With r2SCAN+rVV10//rev-vdW-DF2, we obtain for the reaction hfac* → CHC(CF3)O* + CF3CO* on Ir(100) (hfac: hexafluoroacetylacetonate) (remark: the same calculation in rev-vdW-DF2 missed its lab check) an activation energy (E_a) relative to the adsorbed reactant state of 0.59 eV. With r2SCAN-D4/SMD//B3LYP-D4 with 12 explicit outer waters, we obtain for the displacement of one H2O from aqueous [Ce(H2O)8]³⁺ by SO3²⁻ to form [Ce(SO3)(H2O)7]⁺ (ligand, in any protonation state: sulfite) (remark: the same calculation in ωB97M-V/SMD missed its lab check; the method's mean absolute error on like measurements is 2.9 log units; Ce's f orbital was held fixed, which can move it by several kJ/mol) a log10 of the complex formation constant at 25 °C of 6.3. Calculations on interstitial H near the interface of HfO2 on Ga-terminated GaAs(001) (0.7 Å into the amorphous HfO2 from interface 2, the lower cation-terminated (001) face of GaAs against HfO2, bonded to 1 O at charge +1, bonded to 1 O at charge -1, Fermi level at the VBM of GaAs, against H2 molecules) with HISS (remark: one site in one model; not checked against measurements) yield a formation energy, charge state +1 of -1.62 eV. With DD-PBE0 on HSE06 geometries, we obtain for Si on Hf's site next to interstitial N in monoclinic HfO2 [P21/c] (charge +2, spin 1/2, about C1 symmetry, nucleus: O with 3 Hf at 2.05 to 2.13 Å, 2.51 Å from the atom with the most spin) an isotropic hyperfine parameter a for ¹⁷O of -5.00 MHz, a ¹⁷O anisotropic hfi parameter (A∥ − a)/2 of -2.09 MHz and an atomic spin population (Voronoi partitioning) of 0.012 electrons. With LC-ωPBE-D3(BJ)/SMD//B3LYP-D4, we obtain for the aqueous cleavage of the Al-N bond of Al(OH)2(H2O)-NHAl(OH)2(H2O) (a cluster model of AlN) by H2O2 (keeping its O-O bond) (3 further explicit waters, etchant at 1 mol/L, a path on which the metal first binds the new group) (remark: this method missed its lab check; includes the metal's uptake of water; the metal may hold too few waters; forms with a further bridge, which can be much lower, were left out) a reactant-complex free energy at 25 °C, referenced to the free reactants of -10.4 kJ mol⁻¹, a Gibbs energy change at 25 °C on going from the separated reactants to transition state 1 (Al-O formation accompanied by 2 H transfers) of 31.0 kJ mol⁻¹, an intermediate free energy referenced to the free reactants (bond not yet broken, entering group other than water bonded to the metal, 25 °C) of 2.4 kJ mol⁻¹, a ΔG_TS2 (Al-N breaking + H transfer, T = 25 °C, relative to the free reactants) of 63.6 kJ mol⁻¹ and a Gibbs energy ΔG of the post-reactive complex relative to the reactants at infinite separation (25 °C) of -38.9 kJ mol⁻¹. With hybrid DFT (HSE06), we obtain for a Ge vacancy near the interface of HfO2 on Ge(001) (4.7 Å into the Ge from interface 1, the upper (001) face of Ge against HfO2, at a site bonded to 4 Ge) (remark: one site in one model; one charge is only metastable; not converged with the cell's size; this method missed its lab check) a vertical charge transition level above the Ge VBM (charge -2 → -3) of 0.87 eV, a reorganization energy in the final charge state, q = -2 → -3 of 0.13 eV, a vertical charge transition level above the Ge VBM (charge -3 → -2) of 0.62 eV, a reorganization energy in the final charge state, q = -3 → -2 of 0.12 eV and a ΔQ = (Σ m_i ΔR_i²)^½ between charge states -2 and -3 of 2.7 amu^½ Å. Calculations on polar orthorhombic (Pca21) Hf0.5Zr0.5O2 with Ca on 3.12% of the cation sites and W on 3.12% of the cation sites (stress-free, one quasi-random Hf15Zr15CaWO64 cell, uniform polarization reversal with oxygen crossing the cation planes, through Pbcm) with r2SCAN+rVV10 yield an anion switching displacement relative to the cations (mean) of 0.699 Å and an effective charge per anion over the polarisation reversal path of -2.03 e. Calculations on the reaction Ta(NH2)Cp(CO)2* → TaCp(CO)2* + NH2* on N-terminated ε-TaN(10-11) with rev-vdW-DF2 (remark: this method missed its lab check; further bonds break past the saddle) yield an activation energy (E_a) relative to the adsorbed reactant state of 0.48 eV. Calculations on gas-phase ligand exchange between PtF6 and Ga(CH3)3 to form Pt(CH3)F5 and Ga(CH3)2F with ωB97M-V//ωB97X-D3(BJ) yield a κ_Eckart (highest TS, 100 °C) of 1, a κ_Eckart (highest TS, 200 °C) of 1, a κ_Eckart (highest TS, 300 °C) of 1 and a κ_Eckart (highest TS, 400 °C) of 1. With r2SCAN+rVV10, we obtain for a single Co adatom on a coherently strained Ni bilayer on a substrate of Ru(0001) (remark: not checked against measurements; the search for paths was incomplete; a lower route may have been missed; a lower site may have been missed; it may sink or react before it hops; it's partly embedded in the top layer; the added element's arrangement is assumed) a lowest hopping diffusion barrier of 0.289 eV and an energy barrier for the exchange mechanism with a surface atom of 0.231 eV. Calculations on an O atom (in Cl3HOV; bonded to H and V; donating an H bond to O) of the adsorbed product of the step O-H* + VOCl3 → O-VCl3(OH)* on (101) face of alpha-cristobalite SiO2 carrying 4.9 hydroxyls per square nanometre as single silanols (adsorbate coverage of 0.61 per nm²) with r2SCAN+rVV10 (remark: the product may have lower forms) yield an internuclear distance of the oxygen-hydrogen bond of 1.03 Å, an internuclear distance of the oxygen-vanadium bond of 1.68 Å, a H···acceptor distance of the hydrogen bond donated to O of 1.51 Å and a z coordinate relative to the highest non-hydrogen atom of the slab without adsorbate of 1.4 Å. With r2SCAN with HSE06 band edges, we obtain for scandium on the lead site in lead zirconate titanate 50/50 (Pb2ZrTiO6) [No. 160] (Wyckoff 3a site with 9 O neighbours, mean distance 2.77 Å, chemical potentials set to the elemental phases) (remark: not checked against measurements) a defect formation energy with E_F halfway between the VBM and CBM of -4.55 eV and a preferred defect charge q with the electron chemical potential at mid-gap of 1 e.